Simulation summary

| compound | space group | functional | mean atomic volume [Å³ per atom] |
|---|---|---|---|
| gallium titanium oxide Ga2TiO2 | P-3m1, no. 164 | r2SCAN | 17 |
| Mg2OCN2 | C2/m, no. 12 | r2SCAN+rVV10 | 10 |